Simulation summary

Hg$_2$MgSSe$_2$ (Cmc2$_1$) was studied in HSE12s, where its calculated band gap equals 1.39 eV.